We ran DFT (LDA) on PbSn2ZnSe2S2 [P1] (remark: doubtful: it includes the strain energy of another functional's geometry) and found that its alloy formation enthalpy from the Cm parent compounds PbSn2ZnS4 and PbSn2ZnSe4 is 7.425 meV/atom.